{"compound": "A15 IrNb3", "method": "HSE06", "density of states N(E) averaged over approximately E_F ± 0.4 eV [states/eV per atom]": 0.499}
{"compound": "Fe2Y2CSi2", "space_group": "C2/m", "system": "tin-on-silicon substitution (SnSi), 1 of 8 replaced", "method": "SG4", "density of states N(E) averaged over approximately E_F ± 0.4 eV [states/eV per atom]": 0.508}
{"compound": "RbCoCl3", "space_group": "P63/mmc", "system": "Bi substituting for Co, 1 in 6", "method": "PBEsol", "density of states N(E) averaged over approximately E_F ± 0.4 eV [states/eV per atom]": 0.523, "spin polarization near the Fermi level [%]": -90.01, "total spin magnetic moment of the cell [μ_B]": 14, "maximum local spin moment [μ_B]": 2.421}
{"compound": "WHf2Si3C6", "space_group": "P3m1", "system": "neutral antisite carbon on the silicon sublattice (CSi) (site 2 of 3), supercell size: 36 atoms", "method": "MS2", "density of states N(E) averaged over approximately E_F ± 0.4 eV [states/eV per atom]": 0.204}
{"compound": "Ti4MnSe8", "space_group": "I-4m2", "method": "HSE06", "density of states N(E) averaged over approximately E_F ± 0.4 eV [states/eV per atom]": 0.208, "spin polarization near the Fermi level [%]": 94.60, "maximum local spin moment [μ_B]": 4.320}
{"compound": "Zn4CuPd3Sr2", "space_group": "P-4m2", "system": "gold-on-zinc substitution (AuZn) (site 3 of 3), with 12.5% gold", "method": "PBEsol", "density of states N(E) averaged over approximately E_F ± 0.4 eV [states/eV per atom]": 0.387}
{"compound": "Ba2ZnGa4Ge3", "space_group": "P-4m2", "system": "neutral Zn-on-Ge antisite (4-fold site), 30-atom cell", "method": "HSE06", "density of states N(E) averaged over approximately E_F ± 0.4 eV [states/eV per atom]": 0.244}
{"compound": "La7Bi2SbN2", "space_group": "I4/mmm", "system": "neutral O interstitial, 24-atom cell", "method": "r2SCAN+D4", "density of states N(E) averaged over approximately E_F ± 0.4 eV [states/eV per atom]": 0.633}
{"compound": "AuYLaSi3", "space_group": "Fmmm", "method": "rMS-RPBEl", "density of states N(E) averaged over approximately E_F ± 0.4 eV [states/eV per atom]": 0.330}
{"compound": "CuAg2Co2", "space_group": "R3m", "system": "neutral vacancy on the cobalt sublattice (VCo) (next to 6 Ag and 6 Co), supercell size: 35 atoms", "method": "PBEsol", "density of states N(E) averaged over approximately E_F ± 0.4 eV [states/eV per atom]": 0.913, "spin polarization near the Fermi level [%]": -66.22, "total spin magnetic moment of the cell [μ_B]": 21.75, "maximum local spin moment [μ_B]": 1.752}
{"compound": "PtTaSe3Te", "space_group": "Cm", "system": "niobium-on-tantalum substitution (NbTa), with 16.7% niobium", "method": "rVV10", "density of states N(E) averaged over approximately E_F ± 0.4 eV [states/eV per atom]": 0.510}
{"compound": "InPd6Ti", "space_group": "P4/mmm", "system": "vanadium-on-titanium substitution, 1 of 4 replaced", "method": "r2SCAN", "density of states N(E) averaged over approximately E_F ± 0.4 eV [states/eV per atom]": 0.457}
{"compound": "Ni2Cu4Pd", "space_group": "P-1", "method": "LDA", "density of states N(E) averaged over approximately E_F ± 0.4 eV [states/eV per atom]": 0.924}
{"compound": "Sn2CdS3", "space_group": "I4/mmm", "method": "r2SCAN+SOC", "density of states N(E) averaged over approximately E_F ± 0.4 eV [states/eV per atom]": 0.059}
{"compound": "Ta4NbFe", "space_group": "C2/m", "method": "HSE12s", "density of states N(E) averaged over approximately E_F ± 0.4 eV [states/eV per atom]": 0.780, "spin polarization near the Fermi level [%]": -8.86, "maximum local spin moment [μ_B]": 3.390}
{"compound": "EuMg2Sb2", "space_group": "P-3m1", "system": "As substituting for Sb, 25% As", "method": "PBEsol", "density of states N(E) averaged over approximately E_F ± 0.4 eV [states/eV per atom]": 1.386, "spin polarization near the Fermi level [%]": 96.96, "total spin magnetic moment of the cell [μ_B]": 14, "maximum local spin moment [μ_B]": 6.862}